amorphous InGaZnO_x (In/Ga/Zn molar ratio 2/1/2), O atom (bonded to 1 In and 3 Zn at 1.97 to 2.14 Å), no defects, quench #6 | HSE06 on r2SCAN geometries (remark: such values missed their lab check; a learned potential made the glass; the sign means little, as η is near 1) | ¹⁷O C_Q 1.87 MHz
beta-Ga2O3 (space group C2/m), Cr on Ga's site, charge +3, on the Ga site with 4 O at 1.84 to 1.87 Å, atom: Ga with 4 O at 1.81 to 1.98 Å, 3.1 Å from the defect | DFT (r2SCAN) | ground-state partial charge on gallium from Bader analysis 1.92 e | Ga Bader charge variation ΔQ with respect to the perfect lattice 0.01 e
initially bare Ru(10-10), after adsorbing 13.1 Cl per nm², 0.92 nm² cell | r2SCAN+rVV10 (remark: a rebuilt layer, which a real surface needn't reach; r2SCAN+rVV10's magnetism here may be an artefact; this method missed its lab check on level shifts) | WF 6.30 eV | Δφ vs. the unmodified surface 1.44 eV
amorphous In-Ga oxide (In:Ga = 2:1), O atom (bonded to 2 In and 1 Ga at 1.83 to 2.22 Å), defect-free, quenched sample 3 | HSE06 on r2SCAN geometries (remark: such values missed their lab check; a learned potential made the glass) | ¹⁷O C_Q 5.31 MHz
planar-constrained layered hexagonal phase of Al0.75Sc0.25N with 2.08% of the cations replaced by Hf and 2.08% of the anions by C, no applied stress, one SQS realization with cell contents Al35Sc12HfCN47 | DFT (PBEsol) (remark: not checked against measurements) | total energy difference with respect to the wurtzite phase 67.7 meV per formula unit
a-SiO2 (4.1 Si-CH3/nm²), C atom (in a molecule with no bond to the surface; bonded to 3 H and O) of intact adsorbed Hf(MeCp)2Me(OMe), coverage = 0.69/nm2 | PBEsol ΔSCF on r2SCAN+rVV10 geometries (remark: not checked against measurements; one small patch, and a learned potential made the glass) | core-level C 1s binding-energy shift (relative to C bonded to 3 H and O in gaseous Hf(MeCp)2Me(OMe)) -1.33 eV
RuSi (ruthenium monosilicide) (space group Pm-3m), uniaxial strain ⊥ (111), zero transverse strain | DFT (r2SCAN) (remark: past the first instability in r2SCAN) | tensile stress (true) at 9% extension 23.4 GPa | tensile stress (true) at 12% extension 27.4 GPa | tensile stress (true) at 15% extension 30.1 GPa | tensile stress (true) at 18% extension 31.8 GPa | tensile stress (true) at 21% extension 32.7 GPa | tensile stress (true) at 24% extension 33.2 GPa
polar orthorhombic (Pca21) ZrO2 with Mg on 6.25% of the cation sites and Ta on 12.5% of the cation sites, stress-free, one quasi-random Zr26Ta4Mg2O64 cell, uniform polarization reversal with the polar and spacer layers swapping roles | DFT (LDA) (remark: not checked against measurements) | reaction energy of polarization switching, E_final − E_initial, without dopant rearrangement 0.3 meV per formula unit | switched charge density along c divided by two (Ps) 55.4 μC/cm²
the reaction 5 MoO2Cl2(g) + 11/2 SiH3CH3(g) → Mo5Si3(s) + 5/2 SiCl4(g) + 11/2 CO(g) + 33/2 H2(g) + 9/4 O2(g) | ωB97M-V with measured sublimation enthalpies and rev-vdW-DF2's formation energy of the solid (remark: this method missed its lab check) | ΔH(298 K) of reaction 4.80 eV
BiSbTe3 (space group P2/m), Y incorporated on the Sb sublattice, chemically ordered alloy, elemental reservoirs (Δμi = 0 for all species) | r2SCAN+rVV10 with HSE06 band edges (remark: an unsure finite-size correction; not checked against measurements) | midgap formation energy -3.66 eV | stable charge state q at midgap EF 0.00 e
a shorted capacitor of polar (Pca21) Hf0.5Zr0.5O2 (001) between N-ended TiN(111) electrodes, 8 cation planes thick, ordered alloy, rock-salt TiN strained to fit the film, abrupt single-domain model, polarization counted from cubic fluorite, with 1 O removed for each outermost cation at its top interface, polarized toward the top interface | RPBE on r2SCAN+rVV10 geometries (remark: not checked against measurements; an electrode reconstructed) | out-of-plane electric field E_film (negative if opposed to the polarization P) -4.2 MV/cm
gaseous tBuCHO, name: 2,2-dimethylpropanal | binary-encounter-Bethe (BEB) theory on G0W0 levels//ωB97X-D3(BJ) (remark: not checked against measurements) | incident electron energy at maximum ionization cross section 78 eV
bare CoSi2(111), ending in a Si-Co-Si trilayer, ordered monolayer of the thiol C4H10S (R-SH → RS* + ½ H2, R = butyl) | r2SCAN+rVV10 on rev-vdW-DF2 geometries (remark: this kind of calculation missed its lab check) | most stable coverage by energy per molecule (among 3.28, 4.1 and 5.47) 3.28 molecules/nm²
hydroxylated monoclinic ZrO2(001), with 7.5 bridging OH per nm², reaction O-Zr(C5H5)(NMe2)2* + H2O → O-Zr(C5H5)(NMe2)(OH)* + HNMe2 (co-reactant's ligand exchange; following O-H* + ZrCp(NMe2)3 → O-Zr(C5H5)(NMe2)2* + HNMe2; the grafted Zr is bonded to two O and one OH of the surface), 1.07 nm² cell | RPBE//r2SCAN+rVV10 (remark: r2SCAN+rVV10 missed its lab check on barriers; a higher saddle may lie on the way; the barrier may be largely the molecule's release from another site; the path ends above the lowest product, and the step's own rise may be far lower) | effective barrier with desorption included (largest climb from any state to a later one along the reaction path) 0.88 eV
bare Si(001)-2×1 surface, reaction B2H6(g) → BH3* + BH3* (dissociative adsorption; the two halves go to opposite ends of two neighbouring dimers) at whichever two nearby dimer atoms give the lowest path (bare Si and bare Si), 2.36 nm² simulation cell | r2SCAN+rVV10 (remark: this method missed its lab check on barriers) | apparent activation energy (TS relative to the separated reactants) -0.32 eV
GaN (gallium nitride), Mn incorporated on the Ga sublattice adjacent to Si incorporated on the Ga sublattice, charge +1, Cs symmetry, local vibrational mode: the 3rd highest of 8 | RPBE at r2SCAN's lattice (remark: may lie within the host's longitudinal optical band) | vibrational frequency in the harmonic approximation 769 cm-1